Formula; Space group; System; Method; Remark; Specific surface energy [J m⁻²]
copper manganese telluride (Cu2MnTe3); Fdd2, no. 43; (010) slab; DFT (r2SCAN); -; 0.2
Cr3IrN; Pm-3m; (111) surface; DFT (r2SCAN); -; 2.4
NaCl-type InTe; -; (111) slab; r2SCAN+rVV10; -; 0.4
YHf3N4; Cmmm; (201) surface; DFT (r2SCAN); -; 1.5
Ca2MgWO6; P21/c; (11-3) surface; r2SCAN+rVV10; -; 1.5
sodium zinc antimonide (NaZn4Sb3); P63/mmc, no. 194; (20-21) slab; r2SCAN+rVV10; perhaps lowered by a distortion; 0.5
Mg-Ag-Al compound MgAg3Al; P21/c, no. 14; (11-4) slab; DFT (r2SCAN); -; 1.0
Mn-Pd compound Mn3Pd7; Cmmm, no. 65; (131) slab; r2SCAN+rVV10; -; 2.0
manganese nickel arsenide (MnNi5As); P4/mmm, no. 123; (001) slab; DFT (r2SCAN); -; 1.4
nickel niobium oxide (NiNbO4); I41md, no. 109; (100) slab; DFT (r2SCAN); may be polar; 1.2
Pr-Ag-Sn compound PrAg2Sn2; I4/mmm, no. 139; (103) slab; r2SCAN+rVV10; -; 0.9
stillwellite-type BO5PPb; -; (21-30) slab; DFT (r2SCAN); -; 0.6
NOZr6; P-31c, no. 163; (0001) slab; DFT (r2SCAN); -; 1.9
B2Cu2SeTe3; C2, no. 5; (30-1) slab; DFT (r2SCAN); -; 0.4
B2GeO6Pb; R-3, no. 148; (0001) slab; DFT (r2SCAN); may be polar; 1.9
yttrium manganese germanide (YMn2Ge2); I4/mmm, no. 139; (001) slab; DFT (r2SCAN); -; 1.2